Calculated properties

HSE run on θ-Al2O3, Hf_Al–V_Al, charge +1, spin 3/2, on the Al site with 4 O at a mean 1.77 Å and the Al site with 4 O at a mean 1.77 Å, about Cs symmetry, nucleus: O with 2 Al at 1.80 to 1.89 Å, with the most spin, mean of 2 alike (remark: the ground state is unsure) finished: spin-up minus spin-down p occupation in the atom's PAW sphere = 0.675 electrons